Computed values

formula, space group, system, theory, result
GaAlNAs, P3m1, -, HSE06 hybrid DFT, D(E) averaged from about 0.2 eV below to about 0.2 eV above EF 0.046 states/eV per atom
La3Ni2Au2, C2/m, -, PET-OMat-S (machine-learned potential), ΔHf -0.64 eV atom⁻¹
SrHfV2O8, C2/m, "+1.5% [001] uniaxial strain, lateral dimensions fixed", HSE06 hybrid DFT, calculated E_gap 4.60 eV
LaGaSe2, Pm, -, mBEEF, electron effective mass 0.53 m_0